interstitial hydrogen close to the interface between pseudomorphic In0.5Ga0.5As and InP(001), 1.1 Å into InP from interface 1, bonded to 1 P in charge state +1 and to 2 In in charge state -1 / hybrid DFT (HSE06) (remark: one site in one model; a metastable level; this method missed its lab check; includes rebonding) / defect level above the In0.5Ga0.5As VBM for a change of charge from 0 to -1 with atoms frozen in the initial-state geometry: 1.38 eV / relaxation energy after the vertical transition from charge 0 to -1: 0.87 eV / 1D configuration coordinate offset ΔQ, charge states 0/-1: 9.2 amu^½ Å
As_Ga point defect near the Al2O3/As-terminated In0.5Ga0.5As(001) heterointerface, in In0.5Ga0.5As, 5.4 Å off interface 2, lower face (001) of In0.5Ga0.5As terminated by As against Al2O3, bonded to 4 As / hybrid DFT (HSE06) (remark: one site in one model; one charge is only metastable; this method missed its lab check; includes rebonding) / defect level above the In0.5Ga0.5As VBM for a change of charge from -1 to 0 with atoms frozen in the initial-state geometry: 0.28 eV / relaxation energy after the vertical transition from charge -1 to 0: 0.83 eV / 1D configuration coordinate offset ΔQ, charge states 0/-1: 16.3 amu^½ Å